Simulation summary

[r2SCAN] AlB2-type ZrB2 in P6/mmm: density of states within about 0.4 eV of the Fermi energy = 0.092 states/eV per atom
[LDA] Cr2V in Fd-3m: density of states within about 0.4 eV of the Fermi energy = 1.227 states/eV per atom, frequency of the highest optical mode at Γ in the computed cell = 486.6 cm^-1
[HSE06] TiAl5 in R-3c: density of states within about 0.4 eV of the Fermi energy = 0.478 states/eV per atom
[SOGGA] Sn3TaS5TeSe2 in Pm: density of states within about 0.4 eV of the Fermi energy = 0.225 states/eV per atom